{"formula": "monoclinic In3Se2S2", "sg": "C2/m", "xc": "r2SCAN+D3(BJ)", "cell volume per atom [Å³ per atom]": 23.5}
{"formula": "In3AlAs4", "sg": "P3m1", "xc": "SCAN+rVV10", "cell volume per atom [Å³ per atom]": 26.6}
{"formula": "cubic Pd3NiRu4P4", "sg": "P-43m", "xc": "r²SCAN", "cell volume per atom [Å³ per atom]": 13.9}
{"formula": "rhombohedral Zn4MgSe3Te2", "sg": "R3m", "case": "biaxial ε_∥ = +2%, (0001) plane", "xc": "PET-OMat-S (machine-learned potential)", "cell volume per atom [Å³ per atom]": 27.6}
{"formula": "tetragonal InAuSc2", "sg": "P4/mmm", "xc": "r²SCAN", "cell volume per atom [Å³ per atom]": 20.9}
{"formula": "orthorhombic InCr2B2", "sg": "Cmmm", "xc": "HSE06", "cell volume per atom [Å³ per atom]": 10.5}
{"formula": "rhombohedral Zn3Cu2O5", "sg": "R3m", "xc": "r²SCAN", "cell volume per atom [Å³ per atom]": 11.6}
{"formula": "rhombohedral Hg3Mg2S4Te", "sg": "R3m", "xc": "MACE-MPA-0 (machine-learned potential)", "cell volume per atom [Å³ per atom]": 27.9}